monoclinic YMnTeO₆ (C2/c); PBE+U; maximum spin magnetic moment on a single atom: 3.850 Bohr magnetons
cubic ordered Cd₀.₇₅Zn₀.₂₅S (P-43m), at 1.5 GPa; DFT (LDA) (remark: without LO-TO splitting); ω_max(Γ): 318 cm⁻¹
hexagonal BaTl₂ (P6₃/mmc); DFT (LDA); cell volume per atom: 32 A^3/atom
monoclinic MnFe₂ (C2/m); MACE-MPA-0 (machine-learned potential); arithmetic mean of the Voigt and Reuss shear moduli: 89.74 GPa; Hill-averaged Young's modulus: 218.2 GPa; νH: 0.216; longitudinal acoustic velocity (polycrystalline average): 5.349 km s⁻¹; S-wave velocity of the polycrystalline material: 3.221 km s⁻¹; θD from elastic constants: 481.8 K
tetragonal Zr₂N₂O (I4/mmm), at 4.5 GPa; GLLB-SC; calculated Eg^dir: 3.755 eV
Na4BrCl3 (Pm-3m), +3% biaxial strain in the (001) plane; revPBE+D3(BJ); cell volume per atom: 24 A^3/atom
rhombohedral ordered PbSe₀.₂₅Te₀.₇₅ (R-3m), ε_biax = -2.4% in the (0001) plane; DFT (LDA); strain energy per atom: 8.096 meV/atom; half-trace of the in-plane stress tensor (compression negative): -1.688 GPa
orthorhombic Pb₂Zr₂Se₃Te₃ (Amm2); DFT (LDA); cell volume per atom: 31 A^3/atom
Ti3V2C2N3 (R3m), +3.6% shear strain between [0001] and [1-100]; DFT (LDA); average nearest-neighbour interatomic distance: 2.030 angstrom; shortest bond length from N to its first coordination sphere: 2.021 angstrom; maximum first-shell bond length around nitrogen: 2.138 angstrom
rhombohedral GaAlAsSb (R3m), ε_biax = -0.8% in the (0001) plane; DFT-PBE; strain component in the direction normal to (0001): 0.370 %
NiWNb2Mo4 (P4/mmm), +1.5% biaxial strain in the (001) plane; DFT-PBEsol (remark: doubtful: it includes the strain energy of another functional's geometry); strain energy per atom: 18.64 meV/atom
orthorhombic InAl₃As₃Sb (Ima2); SevenNet-0 (machine-learned potential); θD from elastic constants: 259.3 K